compound  space group  system  method  maximum host-atom displacement Δr_max [Å]
titanium diantimonide  #140  neutral Ti self-interstitial, supercell of 24 atoms  DFT-r2SCAN  0.627
HfPdSi  #62  neutral Si self-interstitial, supercell of 24 atoms  DFT-PBE  0.434
wurtzite cadmium sulfide  #186  neutral Cd self-interstitial, supercell of 36 atoms  DFT-r2SCAN  0.154
ZnGePAs  #160  neutral Zn self-interstitial, supercell of 28 atoms  DFT-PBE  0.177
copper aluminum ditelluride  #160  neutral Li interstitial defect, supercell of 28 atoms  DFT-PBEsol  0.065
BST50  #160  neutral Sr self-interstitial, supercell of 30 atoms  DFT-PBE  1.113
cinnabar mercury telluride  -  neutral Hg self-interstitial, biaxial ε_∥ = +2.25% on (0001), 24 atoms/cell  DFT-PBEsol  1.504
scandium oxide  #167  neutral O self-interstitial, supercell of 40 atoms  DFT-PBEsol  0.755